{"formula": "Co2NbSb2Sc", "sg": "Pmn2_1, #31", "case": "(010) facet, film thickness 8.4 Å", "xc": "r2SCAN+rVV10", "ionization energy [eV]": 4.41}
{"formula": "Ni2Se3", "sg": "R-3c, #167", "case": "(0001) facet, film thickness 7.8 Å", "xc": "DFT-r2SCAN", "remark": "doubtful: it includes the strain energy of another functional's geometry", "surface energy σ [J/m²]": 0.21}
{"formula": "Na2SrSnCl6", "sg": "R3", "xc": "HISS", "computed widest band gap in the vicinity of the Fermi level [eV]": 5.074, "computed ε(lowest unoccupied) − ε(highest occupied) [eV]": 5.074}
{"formula": "MnP-type PtSi", "case": "Re replacing Pt (Re_{Pt}), 1-in-16 replacement", "xc": "DFT-HSE06", "substitution energy [eV]": 0.65}
{"formula": "Hf3In3Zr", "sg": "P6_3/m, #176", "case": "neutral interstitial Zr (Zr_{i}), 28-atom supercell, referenced to the pure elements", "xc": "DFT-r2SCAN", "formation enthalpy [eV]": 4.02}
{"formula": "CaBi2RuO6", "sg": "R3", "case": "neutral Bi vacancy (site 1 of 2), 30-atom cell", "xc": "PBEsol+DMFT", "max. long-lived d moment (PM state) [μB]": 2.401, "instantaneous d-shell moment (maximum over sites) [μB]": 2.703}
{"formula": "AsBa2", "sg": "Fm-3m, #225", "xc": "DFT-HSE06", "electronic density of states near the Fermi level (within about 0.2 eV) [states/eV per atom]": 0.490, "average Fermi velocity [10⁵ m/s]": 4.976}
{"formula": "Mo2C", "sg": "Pnnm", "case": "(110) surface, 10.4 Å film", "xc": "HISS", "computed bandgap [eV]": 0.00, "measured": "bulk Mo2C (phase not stated): band gap = 0 eV (a metal, no gap)"}
{"formula": "CoNbRu", "sg": "P6_3/mmc, #194", "xc": "DFT-r2SCAN", "electronic density of states near the Fermi level (within about 0.2 eV) [states/eV per atom]": 0.683}
{"formula": "Al2CuPt2Ru", "sg": "P-4m2, #115", "case": "neutral missing Cu atom (V_{Cu}), 24-atom supercell, referenced to the pure elements", "xc": "DFT-PBEsol", "formation enthalpy [eV]": 1.11}
{"formula": "InSn5", "case": "(010)-oriented film, ~14 Å slab cut parallel to the {110} planes of the tetragonal parent structure", "xc": "AM05", "electronic density of states near the Fermi level (within about 0.2 eV) [states/eV per atom]": 0.478}
{"formula": "BaGeLaSn", "sg": "Amm2, #38", "xc": "r2SCAN+D3(BJ)", "electronic density of states near the Fermi level (within about 0.4 eV) [states/eV per atom]": 0.725}
{"formula": "Ge2TaZr2", "sg": "P4/mbm, #127", "case": "(100) facet, film thickness 10.4 Å", "xc": "PET-OMAD-S (machine-learned potential)", "surface energy σ [J/m²]": 2.32}
{"formula": "CClO2Pb", "sg": "C2/m, #12", "case": "(110) facet, film thickness 8.3 Å", "xc": "DFT-HSE06", "computed E_g (direct) [eV]": 4.768}
{"formula": "SrPtAuIn", "sg": "R3m", "case": "neutral Pt-on-In antisite, 32-atom cell, from the pure elements", "xc": "DFT-PBEsol", "formation enthalpy [eV]": 0.38}
{"formula": "CoSb2Sm", "sg": "P4/nmm, #129", "xc": "DFT-r2SCAN", "volume [Å³ per atom]": 23.9}